Within HSEsol, Au2 P2 Sn1 (space group P-3m1, trigonal) is found to have a calculated band gap Eg of 0.00 eV.